Computed values

- O vacancy near the interface of amorphous Al₂O₃ on single-layer MoS₂, d = 3.7 Å from interface 1 into a-Al₂O₃, local coordination 3 × Al: HSE06+D3(BJ) (remark: one site in one model; shallow levels aren't counted; includes a wider rearrangement of the stack; the defect moves or rebonds away from this site; a lower structure may be missing) energetically favored charge state across the whole bandgap of monolayer (ML) MoS₂ 2 e